formula & symmetry & method & remark & electron effective mass [m_0] \\
\hline
Sc$_{2}$SbAsSe$_{6}$ & Pm & r²SCAN & doubtful & 0.80 \\
BaLa2O4 & Fd-3m & PBEsol & - & 0.49 \\